DFT results

DD-r2SCAN gives a H–Sc defect pair (H_i–Sc_Hf) in m-HfO2 (net magnetization 1 μB (q = -1), 0 μB (q = -2)) (remark: one charge is never the lowest (negative U); the pair isn't bound at some charges; the host also self-traps holes; such values missed their lab check) a vertical emission energy if radiative (hole capture at charge -2) of 1.64 eV. HISS gives substitutional Al in cubic diamond (C) (net magnetization 1 μB (q = 0), 0 μB (q = -1)) (remark: such values missed their lab check) a vertical emission energy if radiative (electron capture at charge 0) of 4.61 eV, a vertical photoionization energy (electron release from charge -1) of 5.20 eV, a vertical emission energy if radiative (hole capture at charge -1) of 0.82 eV and a vertical photoionization energy (hole release from charge 0) of 1.41 eV. r²SCAN gives a H interstitial defect in β-Si3N4 (total spin moment of 1 μB in the 0 charge state and 0 μB in the -1 charge state, with a metastable structure in the 0 charge state) (remark: one charge is never the lowest (negative U); such energies were too low in their lab check) a vertical emission energy if radiative (electron capture at charge 0) of 1.92 eV and a vertical photoionization energy (hole release from charge 0) of 3.07 eV. r²SCAN gives a C substitutional on N in wurtzite AlN (net magnetization 0 μB (q = +3), 1 μB (q = +2)) (remark: one charge is never the lowest (negative U); the spin is unsure; one charge would lose its carrier to a band; such energies were too low in their lab check) a vertical emission energy if radiative (electron capture at charge +3) of 3.78 eV and a vertical photoionization energy (hole release from charge +3) of 1.13 eV. HISS predicts that a B substitutional on Si in α-quartz SiO2 [P3_221] (total spin moment of 2 μB in the +1 charge state and 1 μB in the 0 charge state, with a metastable structure in the +1 charge state) (remark: the same atoms are lower as another defect; such values missed their lab check) has a vertical emission energy if radiative (electron capture at charge +1) of 6.59 eV and a vertical photoionization energy (hole release from charge +1) of 2.39 eV. HSE gives a Li substitutional on Ga in beta-Ga2O3 [C2/m] (Ga site surrounded by 4 O atoms averaging 1.84 Å away, m_tot(q = +1) = 3 μB, m_tot(q = 0) = 2 μB, q = 0 not in its ground-state configuration) (remark: the spin is unsure; such energies were too low in their lab check) a vertical emission energy if radiative (electron capture at charge +1) of 2.07 eV. r²SCAN gives a vacant In site in InGaZnO4 [P2/m] (cation-ordered model, 6-fold O-coordinated In site, mean neighbour distance 2.19 Å, spin moment 2 μB at charge -1 and 1 μB at charge -2) (remark: one charge is never the lowest (negative U); such energies were too low in their lab check) a vertical emission energy if radiative (electron capture at charge -1) of 0.97 eV and a vertical photoionization energy (hole release from charge -1) of 0.82 eV. HISS gives a Mn substitutional on La in hexagonal La2O3 (total spin moment of 3 μB in the +1 charge state and 4 μB in the 0 charge state, with a metastable structure in the +1 charge state) (remark: one charge is never the lowest (negative U); may be a broken-symmetry spin state; the host also self-traps holes; such values missed their lab check) a vertical emission energy if radiative (hole capture at charge 0) of 0.08 eV and a vertical photoionization energy (hole release from charge +1) of 2.42 eV. HISS predicts that a vacancy of Zr in monoclinic ZrO2 [P21/c] (net spin 1 μB at charge -1 and 0 μB at charge -2, in a metastable form at charge -1) (remark: one charge is never the lowest (negative U); the host also self-traps holes; such values missed their lab check) has a vertical emission energy if radiative (hole capture at charge -2) of 0.86 eV and a vertical photoionization energy (hole release from charge -1) of 4.31 eV. HSE gives a Rh interstitial defect in wurtzite GaN [P6_3mc] (total spin moment of 1 μB in the 0 charge state and 0 μB in the -1 charge state, with a metastable structure in the 0 charge state) (remark: such energies were too low in their lab check) a vertical emission energy if radiative (electron capture at charge 0) of 0.14 eV, a vertical photoionization energy (electron release from charge -1) of 1.26 eV, a vertical emission energy if radiative (hole capture at charge -1) of 1.96 eV and a vertical photoionization energy (hole release from charge 0) of 3.07 eV. HISS predicts that substitutional Hg in Ge-I (net magnetization 1 μB (q = -1), 0 μB (q = -2)) (remark: such values missed their lab check) has a vertical emission energy if radiative (electron capture at charge -1) of 0.57 eV, a vertical photoionization energy (electron release from charge -2) of 0.73 eV, a vertical emission energy if radiative (hole capture at charge -2) of 0.34 eV and a vertical photoionization energy (hole release from charge -1) of 0.50 eV. HISS gives a silicon divacancy (Vac_Si–Vac_Si) in 4H-SiC (h-site Si next to h-site Si, N↑ − N↓ equivalent to 6 μB with defect charge -2 and 5 μB with defect charge -3, not the ground-state form but a metastable one at charge -2) (remark: the same atoms are lower as another defect; the spin is unsure; the pair isn't bound at some charges; such values missed their lab check) a vertical emission energy if radiative (electron capture at charge -2) of 0.90 eV, a vertical photoionization energy (electron release from charge -3) of 1.59 eV, a vertical emission energy if radiative (hole capture at charge -3) of 2.09 eV and a vertical photoionization energy (hole release from charge -2) of 2.79 eV.